DFT results

Compound; Space group; Case; Functional; Result; expt.
YGaSi2; P4/mmm; -; DFT-PBEsol; bulk elastic modulus 88 GPa; -
B2 RuSi; -; -; DFT (LDA); mean atomic volume 12 A^3/atom; -
Fe2Co2PtNi intermetallic; P6mm; 1/1 superlattice; EAM (force field); bulk elastic modulus 195 GPa; -
ruthenium oxide (RuO2); Pa-3; -; DFT-r2SCAN; formation energy per atom -1.2 eV per atom; RuO2 (P42/mnm): formation enthalpy = -72.8 kcal/mol (298 K)